[SevenNet-0 (machine-learned potential)] rock-salt SiC (Fm-3m, #225): ΔE (vs. R3m phase) = 737.8 meV atom⁻¹
[r²SCAN+D3(BJ)] 4Hc-TaSe2 (P63mc): ΔE (vs. R3m phase) = 1.22 meV atom⁻¹
[DFT-PBEsol] 4H-ZnS, initial structure: P63mc: ΔE (vs. R3m phase) = 0.47 meV atom⁻¹
[DFT-PBEsol] cubic SrTiO3 (Pm-3m): ΔE (vs. R3m phase) = 0.04 meV atom⁻¹
[DFT-PBE] cubic BaTiO3 (Pm-3m, #221): ΔE (vs. R3m phase) = 14.68 meV atom⁻¹
[rSCAN] ordered Mg0.5Zn0.5O (R-3m, #166): ΔE (vs. R3m phase) = -17.51 meV atom⁻¹
[SevenNet-0 (machine-learned potential)] ReTe2 (P-3m1) (remark: doubtful: it includes the strain energy of another functional's geometry): ΔE (vs. R3m phase) = -33.25 meV atom⁻¹
[GFN1-xTB (tight binding)] γ-CuI (F-43m): ΔE (vs. R3m phase) = -3.07 meV atom⁻¹
[MACE-MPA-0 (machine-learned potential)] BN (Fm-3m) (remark: doubtful: it includes the strain energy of another functional's geometry): ΔE (vs. R3m phase) = 1827 meV atom⁻¹
[PBE+U] PbTiO3 (Amm2, #38): ΔE (vs. R3m phase) = -0.09 meV atom⁻¹